Within N12, a (100) slab of intermetallic Ta5Co (C2/m, No. 12) (19.2-Å-thick slab) (remark: doubtful: it includes the strain energy of another functional's geometry) is found to have a specific surface energy of 3.24 J m⁻².